compound & symmetry & case & functional & remark & result \\
\hline
α-cristobalite SiO2(101) slab with single (Q3) silanols at a coverage of 4.9 nm⁻² & - & O atom (in C3H11HfO3Si; bonded to H and Hf; accepting an H bond from O; one of 2 alike) of the adsorbed product of the step Hf-O-H* + SiMe3(NMe2) → Hf-O-SiMe3* + HNMe2 (earlier: HfCl4 binds at O-H and loses Cl as HCl, then H2O replaces the grafted group's Cl with OH, releasing HCl (three times)), adsorbate coverage of 0.61 per nm² & PBEsol ΔSCF on r2SCAN+rVV10 geometries & its lab check passed, but had no case like this; the product may have lower forms & O 1s core-level binding energy (CLBE, from the surface's pre-adsorption vacuum level, aligned to one measured peak) 537.66 eV; ΔE_B(O 1s) relative to the substrate line -0.29 eV \\
chlorine incorporated in place of oxygen in an amorphous In-Zn-O network (In-to-Zn ratio of 1 to 2) & - & O site originally coordinated by two Zn at 2.02 and 2.04 Å and two In at 2.09 and 2.16 Å & HSE06 (relaxed in HSE06) & a learned potential made the glass; not checked against measurements; one site in one model & (1−/1+) defect level below the bottom of the conduction band -1.24 eV \\
reaction Ru(acac)* + H* → Ru* + Hacac* on Ru(10-15) & - & Hacac: acetylacetone (enol), acac: acetylacetonate & optB88-vdW//rev-vdW-DF2 & this method puts whole depositions too far uphill & reaction energy with each species adsorbed separately 0.53 eV \\
N-bound H⁺ at the 180° (10-10) DW in wz-AlN & - & IDB* (zigzag) domain wall, total defect charge q = +1, one per 93 Å² of wall area, no bowing or kinks during wall motion & HSE06 on r2SCAN+rVV10 geometries & not checked against measurements & domain-wall motion barrier without the defect, for the same wall area 3.071 eV \\
alpha-aluminum(III) oxide & - & Fe_i, charge +1, spin 3/2, about Ci symmetry, nucleus: Al with 6 O at 1.84 to 1.98 Å, 3.68 Å from the atom with the most spin, mean of 2 alike & HSE06 & the isotropic part lacks core polarization & a_iso(²⁷Al) 2.68 MHz; ²⁷Al anisotropic hyperfine constant b (A∥ = a + 2b) 0.52 MHz \\
a-In–Ga–Zn–O with cation ratio In:Ga:Zn = 2:2:1 & - & O atom (bonded to 1 In, 1 Ga and 1 Zn; 2.71 Å from the defect) at interstitial H (charge -1; as H on metal; nearest metals Ga at 1.6 Å, In at 2.5 Å, Zn at 3.3 Å, Zn at 3.3 Å and In at 3.3 Å) & r2SCAN & such values missed their lab check; a learned potential made the glass; usually not the lowest form at this charge & ¹⁷O quadrupole coupling C_Q (eQV_zz/h) 5.08 MHz; asymmetry η_Q of the quadrupole coupling tensor 0.57 \\
C on S's site in free-standing monolayer GeS (puckered) & - & - & r2SCAN+rVV10 & such values missed their lab check & (0/1+) defect level above the top of the valence band -0.32 eV; (0/1+) defect level below the bottom of the conduction band 2.30 eV; vacuum-referenced (+1/0) charge transition level -5.65 eV; (1−/0) defect level above the top of the valence band 1.23 eV; (1−/0) defect level below the bottom of the conduction band 0.75 eV; vacuum-referenced (0/-1) charge transition level -4.10 eV \\
gas-phase dissociative ionization e⁻ + C6H5Cl → C6H4Cl (SMILES Clc1[c]cccc1) + H⁺ + 2 e⁻ & - & parent molecule: chlorobenzene & CCSD(T)//ωB97X-D3(BJ) & - & thermochemical threshold at 0 K 18.48 eV \\
2H-aluminium nitride & - & H_N, q = -1, S = 1/2, H displaced into an interstitial-vacancy-like configuration & HSE06 & from a small supercell, whose images affect the defect strongly & H–Al distance (6th nearest Al among the neighbors of H and of its original site) 3.18 Å \\
O4Pd2Y & I41/a & relaxed using the r2SCAN functional & r2SCAN & - & average Fermi velocity 4.18 ×10⁵ m/s \\
O vacancy decorated with 2 F atoms near the amorphous HfO2/amorphous In2O3 interface & - & d_int = 6.5 Å (in a-In2O3, from interface #1) & r2SCAN & one site in one model; a lower structure may be missing; not checked against measurements & binding energy (positive if bound) relative to 2 separate atoms of interstitial F 5.8 Å into the amorphous In2O3, Fermi level at the VBM of amorphous In2O3 0.63 eV; binding energy of 2 F atoms relative to separate interstitials 5.8 Å into amorphous In2O3 (positive if bound), Fermi level in the middle of the amorphous In2O3 band gap 2.15 eV; interstitial-F binding energy (positive if bound) relative to 2 separate F_i 5.8 Å into amorphous In2O3, Fermi energy at the a-In2O3 CBM 2.15 eV \\
La-doped zinc-blende AlN (4.17% of cations replaced) & - & stress-free, Al46La2N48 SQS supercell, one configuration & r2SCAN+rVV10 & - & mean atomic charge of Al from Bader analysis 2.49 e; mean atomic charge of La from Bader analysis 1.78 e; mean atomic charge of N from Bader analysis -2.46 e \\
P occupying W sites at the coincidence-lattice interface of tetragonal WSi2(110) against Ti-terminated TiN(111) & - & Γ = 1/0.71 atoms/nm², 4:9 interface supercell, twisted by 0.2°, TiN lattice strained 1.2% and 0.4% & r2SCAN & not checked against measurements; an idealized interface, with no sites tried inside the TiN & energy change on moving the solute from a substitutional site in bulk WSi2 to the most stable segregation site -3.90 eV \\
(Y_Hf, V_O) defect pair at the 180° domain wall parallel to (100) in the polar orthorhombic Pca2₁ phase of Hf0.5Zr0.5O2 & - & opposite tetragonal pattern in the two domains, no polar-layer offset, cation species alternating plane by plane along [001], defect complex of charge +1 at fractional coordinates (0, 0, 0) and (0.25, -0.25, -0.25) of the nonpolar parent phase, 3-fold oxygen site, one complex per 51 Å² of wall & PBEsol on r2SCAN+rVV10 geometries & not checked against measurements; the defect changes its form as the wall passes; uncorrected for its images' field, which can attract the wall & defect energy offset between the two domains, magnitude 0.138 eV \\
gaseous Rh(Me-amd) & - & name: (N,N'-dimethylacetamidinato)rhodium & PBE0-D3(BJ)//ωB97X-D3(BJ) & not checked against measurements; a ground state's spin is unsure & vertical IE 6.28 eV; adiabatic ionization energy (AIE) 6.14 eV; EA (adiabatic) 0.43 eV; vertical detachment energy of the anion 0.59 eV \\
rhombohedral yttrium oxide fluoride & - & Si_F & DD-RSH-CAM & this charge state isn't settled & nearest-neighbour distance d_NN of Si (neighbour: Y), charge -4 2.53 Å; displacement of Si from the lattice site in charge state -4 0.85 Å; nearest-neighbour distance d_NN of Si (neighbour: Y), charge -5 2.60 Å; displacement of Si from the lattice site in charge state -5 1.55 Å \\